SnSi3O8 (C2/m) by LDA -> calculated energy band gap 3.59 eV
ScYAl2O6 (P-3m1, #164), (11-20)-plane biaxial strain: -0.8% by PBEsol -> calculated energy band gap 3.91 eV